First-principles data

crystal, system, functional, remark, result
clean surface of InGaZnO4 in the amorphous phase, "C atom (bonded to 3 F and C; C-F 1.33 to 1.34 Å, C-C 1.55 Å) of intact adsorbed hexafluoroacetylacetone (enol), coverage 0.86 per nm²", r2SCAN on r2SCAN+rVV10 geometries, "one small patch, and a learned potential made the glass; at best metastable, as a reacted form is lower; a bond of the surface opens", Q_Bader of C (ground state) 1.89 e; Bader charge of C with the core hole (hole charge included) 0.93 e; increase in the adsorbate's Bader electron population with the core hole (an overestimate of the charge transfer) 0.19
α-cristobalite SiO2(101) with 4.9 single silanols per nm², "C atom (bonded to 2 H, C and In; one of 3 alike) of intact adsorbed InEt3, coverage 0.61 per nm²", r2SCAN on r2SCAN+rVV10 geometries, -, Q_Bader of C (ground state) -0.31 e; Bader charge of C with the core hole (hole charge included) -1.12 e; increase in the adsorbate's Bader electron population with the core hole (an overestimate of the charge transfer) 0.06; range of initial-state C 1s core-level shifts among like atoms (max − min) 0.22 eV
bare (0001)-oriented ruthenium surface, "C atom (in C8H10O2Ru; bonded to 2 H, C and Ru; one of 2 alike) of the adsorbed product of the step Ru(dmbd)(CO)3 → Ru(dmbd)(CO)2* + CO* (dmbd = 2,3-dimethylbutadiene), coverage 0.99 per nm²", r2SCAN on r2SCAN+rVV10 geometries, the product may have lower forms, Q_Bader of C (ground state) -0.11 e; range of initial-state C 1s core-level shifts among like atoms (max − min) 0.07 eV
bare Rh(111), "C atom (bonded to 3 H and C; C-C 1.50 Å) of intact adsorbed acetylacetone (enol), coverage 1.01 per nm²", r2SCAN on r2SCAN+rVV10 geometries, -, Q_Bader of C (ground state) 0.00 e; Bader charge of C with the core hole (hole charge included) -1.14 e; increase in the adsorbate's Bader electron population with the core hole (an overestimate of the charge transfer) 0.56
"Mo(110), with half a layer of O in threefold hollows (2×1)", "C atom (bonded to 2 H, N and C) of intact adsorbed BuNH2, coverage 0.89 per nm²", r2SCAN on r2SCAN+rVV10 geometries, -, Q_Bader of C (ground state) 0.31 e; Bader charge of C with the core hole (hole charge included) -0.79 e; increase in the adsorbate's Bader electron population with the core hole (an overestimate of the charge transfer) 0.32
H-terminated Si(110) (one H per top-layer Si atom), "C atom (in C3H9Si; bonded to 3 H and Si; one of 3 alike) of the adsorbed product of the step Si-H* + SiMe3(NMe2) → Si-SiMe3* + HNMe2, coverage 0.80 per nm²", r2SCAN on r2SCAN+rVV10 geometries, the product may have lower forms, Q_Bader of C (ground state) -0.72 e; Bader charge of C with the core hole (hole charge included) -1.41 e; increase in the adsorbate's Bader electron population with the core hole (an overestimate of the charge transfer) 0.45
bare W(110), "C atom (in CH3; bonded to 3 H, and to 3 W of the surface; one of 2 alike) of reacted InMe3 (split into CH3In (on W) and 2 × CH3 (on W)), coverage 0.88 per nm²", r2SCAN on r2SCAN+rVV10 geometries, other products may be lower, Q_Bader of C (ground state) -0.68 e; Bader charge of C with the core hole (hole charge included) -1.31 e; increase in the adsorbate's Bader electron population with the core hole (an overestimate of the charge transfer) 0.62
amorphous Al2O3 with 7.2 F per nm², "C atom (in C2H6Ga; bonded to 3 H and Ga; one of 2 alike) of reacted GaMe3 (split into C2H6Ga (on F) and CH3 (on Al)), coverage 0.90 per nm²", r2SCAN on r2SCAN+rVV10 geometries, "one small patch, and a learned potential made the glass; the surface is metastable, as it has a lower form; other products may be lower", Q_Bader of C (ground state) -0.44 e; Bader charge of C with the core hole (hole charge included) -1.24 e; increase in the adsorbate's Bader electron population with the core hole (an overestimate of the charge transfer) 0.09; range of initial-state C 1s core-level shifts among like atoms (max − min) 0.07 eV
clean monoclinic HfO2(-111) surface, "C atom (bonded to 3 H and Ga; C-Ga 1.96 Å) of intact adsorbed GaMe3, coverage 0.76 per nm²", r2SCAN on r2SCAN+rVV10 geometries, -, Q_Bader of C (ground state) -0.42 e; Bader charge of C with the core hole (hole charge included) -1.20 e; increase in the adsorbate's Bader electron population with the core hole (an overestimate of the charge transfer) 0.12
TiN(100) (clean surface), "C atom (bonded to 2 H, C and Ru; one of 2 alike) of intact adsorbed tricarbonyl(2,3-dimethylbutadiene)ruthenium, coverage 0.86 per nm²", r2SCAN on r2SCAN+rVV10 geometries, "the hole is probably overscreened in this small cell; a charge-transfer final state, so the main line may lie higher", Bader charge of C with the core hole (hole charge included) -1.21 e; increase in the adsorbate's Bader electron population with the core hole (an overestimate of the charge transfer) 0.80